{"compound": "Magnéli phase V5O9", "space_group": "P-1", "method": "r2SCAN+U", "net magnetic moment μ [μ_B/atom]": 0.50}
{"compound": "MoY2Te3O12", "space_group": "Pnma", "method": "r2SCAN+rVV10", "calculated E_gap [eV]": 3.18}
{"compound": "In2Sc4O9", "space_group": "P-3c1", "method": "r2SCANh", "calculated E_gap [eV]": 5.33}
{"compound": "V6Mg2Cu4O21", "space_group": "P1", "method": "r2SCAN+U, with HSE06's ε∞", "static εr": 8.2}